Calculated properties

Within transition-state theory on optB88-vdW//r2SCAN+rVV10, the reaction [C4H9O3P]H* + MoOCl4 → [C4H9O3P]MoOCl3* + HCl at a full inhibitor layer of butylphosphonic acid (bound by BuPO3H2 → PC4H10O3* + ½ H2; 5.6 per nm²) on bare (100) face of TiN (1.78 nm² slab cell, gas phase at 10 Pa) (remark: not checked against measurements; each molecule is taken to wait as the bound ion; from a constrained structure, not a true saddle; its electronic state is in doubt; the adsorbed precursor is ionized, so this holds only at about one per cell; with estimated vibrations) is found to have a log10[k(400 °C)/s⁻¹] for the adsorbed precursor state reacting of -37.2.